DFT results

[r2SCAN+rVV10] glassy SiO₂, reaction Si-O + H2 → Si-H + H-O of one molecule with one Si-O bond, one typical bond, r = 1.62 Å, θ(Si–O–Si) = 139°, nearest neighbors of attacked Si: 4 O, of leaving O: 2 Si (remark: a learned potential made the glass; the highest of 2 saddles): zero-point correction to ETS, with the free gas and the empty glass as reference = 0.14 eV
[HSE06 on r2SCAN+rVV10 geometries] polar orthorhombic (Pca21) ZrO2 with Ga on 6.25% of the cation sites and compensating vacancies on 1.56% of the O sites, stress-free, one quasi-random Zr30Ga2O63 cell, lowest unconstrained path found for polarization reversal in 32 formula units (remark: not checked against measurements): switching barrier Eb = 21.5 meV per formula unit